{"compound": "Si2B2O7", "space_group": "C2", "system": "NM calculation", "method": "r2SCAN meta-GGA", "cell volume per atom [Å^3/atom]": 11.2}
{"compound": "CrNbCl2F4", "space_group": "C2/c", "method": "r²SCAN+U", "cell volume per atom [Å^3/atom]": 22.5}
{"compound": "KCuZnTe2", "space_group": "I-4m2", "method": "r2SCAN meta-GGA", "cell volume per atom [Å^3/atom]": 27.4}
{"compound": "ScVF6", "space_group": "Fm-3m", "method": "r2SCAN meta-GGA", "cell volume per atom [Å^3/atom]": 15.4}
{"compound": "BeW3N6", "space_group": "R3m", "method": "r2SCAN meta-GGA", "cell volume per atom [Å^3/atom]": 9.3}
{"compound": "Tl4MgI6", "space_group": "Im-3m", "method": "r²SCAN+rVV10", "cell volume per atom [Å^3/atom]": 43.0}
{"compound": "RbCo2TeO6", "space_group": "Ama2", "method": "r²SCAN+rVV10", "cell volume per atom [Å^3/atom]": 15.2}
{"compound": "NaCrF3", "space_group": "C2/c", "method": "r²SCAN+rVV10", "cell volume per atom [Å^3/atom]": 12.8}
{"compound": "rubidium hexafluoroantimonate", "space_group": "Fm-3m", "method": "DFT (PBE)", "cell volume per atom [Å^3/atom]": 27.0}
{"compound": "Ba2CrPaO6", "space_group": "Fm-3m", "method": "r2SCAN meta-GGA", "cell volume per atom [Å^3/atom]": 14.6}
{"compound": "RbPbCl2F", "space_group": "Amm2", "method": "HSE06 hybrid DFT", "cell volume per atom [Å^3/atom]": 31.4}
{"compound": "GeSiTe3", "space_group": "C2/m", "method": "vdW-DF3-opt2", "cell volume per atom [Å^3/atom]": 35.9}